Simulation summary

According to HSE, Fe1 Lu3 Sb1 (P4/mmm) (lattice fixed to that of La$_{3}$FeSb) has a calculated electronic band gap of 0.00 eV.